Simulation summary

crystal, symmetry, case, theory, remark, Hf-177 isotropic HFCC [MHz], ¹⁷⁷Hf anisotropic hyperfine parameter b (A∥ = a + 2b) [MHz]
monoclinic HfO2, P21/c, "In on Hf's site next to In on Hf's site, charge -1, spin 1/2, about C1 symmetry, nucleus: Hf with 7 O at 2.01 to 2.26 Å, 3.65 Å from the atom with the most spin", hybrid DFT (HSE06), this charge is never the stable one; the isotropic part lacks core polarization, -1.74, 0.03